1. bare monoclinic HfO₂(001) substrate, ordered monolayer of the thiol C11H24S (R-SH → RS* + H*, R = undecyl, H* on a surface anion), 2.53 molecules per nm², 2 per cell: rev-vdW-DF2 (remark: includes a rearrangement of the surface) number of gauche defects in the chains 0 per cell, ⟨N_bonds⟩ (molecule–surface) 1 per molecule, average length of the bonds between the molecule's sulfur and surface hafnium 2.50 Å
2. amorphous phase of In-Ga-Zn-O with 1:1:2 cation stoichiometry, O atom (bonded to 2 Ga and 1 Zn; 3.12 Å from the defect) (the lower in coupling of 2 such) at an O vacancy (charge +2; the missing O was bonded to 1 In and 2 Ga; nearest metals In at 2.2 Å, Ga at 3.0 Å, Ga at 3.0 Å, Zn at 3.1 Å and Ga at 3.4 Å): HSE06 on r2SCAN geometries (remark: such values missed their lab check; a learned potential made the glass) NQCC C_Q for ¹⁷O -4.03 MHz
3. clean (100) facet of TiN, ordered monolayer of the alkyne C6H10 (R-C≡CH → RCC* + ½ H2, R = butyl): r2SCAN+rVV10 on rev-vdW-DF2 geometries (remark: not checked against measurements; a small difference, which magnifies errors) grafting energy per additional molecule between grafting densities of 3.20 and 3.74 nm⁻² (negative = favourable) -0.9 eV, grafting energy per additional molecule between grafting densities of 3.74 and 4.48 nm⁻² (negative = favourable) -0.2 eV
4. three-step thermal ALD of Mo on the Mo(110) surface with sequential Mo(CH₂CHCHCH₂)₃, O₂ and CH₃OH exposures, doses: 10 Pa for 2 s then 100 Pa for 10 s then 100 Pa for 10 s, with 5 s purges: a mean-field microkinetic model on r2SCAN+rVV10//rev-vdW-DF2 (worse than guessing on published processes) (remark: this model missed its lab check; the precursor already loosens a ligand as it lands; the model has no sink for the precursor's carbon, so any that stays limits growth; saturation is unsure, as dense layers rebuild the surface) ALD window start temperature (temperature scan 50 to 400 °C) 225 °C